DFT results

When WZrS₂Te₂ (Pm, monoclinic) (constrained to the WMoS₂Te₂ lattice) is calculated with PBE+D3(BJ), the mean nearest-neighbour distance is 2.567 Å and the mean distance d_avg of the 3 nearest atoms from the Zr site is 2.491 Å.

When Hf₂TiSiO₈ (I4̄m2, tetragonal) (+2.4% strain along the [110] axis, no transverse cell relaxation) is calculated with PBEsol, the mean nearest-neighbour distance is 1.788 Å and the distance from Hf to its farthest first-shell neighbor is 2.331 Å.

We ran PBE on GeSi₄C₅ (P3m1, trigonal) (constrained to the SnSi₄C₅ lattice) and found that its mean nearest-neighbour distance is 1.949 Å and its mean distance d_avg of the 4 nearest atoms from the Ge site is 2.002 Å.

When Ta₅NbN₃ (Cm, monoclinic) (ε_biax = +2% in the (001) plane, all other strains zero) is calculated with r²SCAN, the mean nearest-neighbour distance is 2.175 Å, the distance from nitrogen to the closest atom in its first coordination shell is 2.168 Å and the distance from N to its farthest first-shell neighbor is 2.208 Å.

When KLaTi₂O₆ (Amm2, orthorhombic) (under +2.4% shear between [001] and [100]) is calculated with PBE, the mean nearest-neighbour distance is 2.053 Å, the distance from titanium to the closest atom in its first coordination shell is 1.875 Å and the distance from Ti to its farthest first-shell neighbor is 2.095 Å.

We ran PBE on CsCrP₂Te₇ (C2, monoclinic) (+2% strain along the [100] axis, no transverse cell relaxation) and found that its mean nearest-neighbour distance is 2.678 Å, its distance from chromium to the closest atom in its first coordination shell is 2.682 Å and its distance from Cr to its farthest first-shell neighbor is 2.765 Å.

When SiC (Cm) (+1.6% uniaxial strain along [010], other dimensions held) is calculated with PBEsol, the mean nearest-neighbour distance is 1.728 Å, the distance from silicon to the closest atom in its first coordination shell is 1.843 Å and the distance from Si to its farthest first-shell neighbor is 1.949 Å.

We ran r²SCAN on SrCaHf2O6 (P4mm) (on the lattice of SrCaTi2O6) and found that its mean nearest-neighbour distance is 2.057 Å and its mean distance d_avg of the 6 nearest atoms from the Hf site is 1.949 Å.

When Mg₅Zn₃S₄Se₄ (Cm, monoclinic) (constrained to the Cd₅Zn₃S₄Se₄ lattice) is calculated with r²SCAN, the mean nearest-neighbour distance is 2.498 Å and the mean distance d_avg of the 4 nearest atoms from the Mg site is 2.550 Å.

We ran PBEsol on Ge₃SiO₈ (Cmmm, orthorhombic) (ε_biax = +3% in the (001) plane, all other strains zero) and found that its mean nearest-neighbour distance is 1.850 Å, its distance from germanium to the closest atom in its first coordination shell is 1.884 Å and its distance from Ge to its farthest first-shell neighbor is 1.999 Å.

When GaAl₃As₄ (Cm, monoclinic) (under +4.5% shear between [001] and [010]) is calculated with r²SCAN, the mean nearest-neighbour distance is 2.442 Å, the distance from arsenic to the closest atom in its first coordination shell is 2.440 Å and the distance from As to its farthest first-shell neighbor is 2.476 Å.

We ran PBE+D3(BJ) on P₂S₃ (diphosphorus trisulfide) (P2₁/c, monoclinic) (constrained to the P₂Se₃ lattice) and found that its mean nearest-neighbour distance is 2.145 Å and its mean distance d_avg of the 2 nearest atoms from the S site is 2.161 Å.